tetragonal Ba4OF6 [No. 137]
functional: HSE
computed bandgap: 5.03 eV

Ca3Mn2O7 [I4/mmm]
functional: r2SCAN+DMFT at 600 K
magnetic-ion character at the poorer band edge in DMFT, set to 0 if gapless or if a wide band determines the gap: 63 %

YAlSe3 [Ama2]
functional: r2SCAN+rVV10
mass per unit volume: 4.06 g/cc
decomposition energy (negative if stable): 35 meV atom⁻¹
E_coh: 4.80 eV atom⁻¹

hexagonal CuCaAs(0001) [No. 194]
functional: r2SCAN+rVV10
E_surf: 1.27 J m⁻²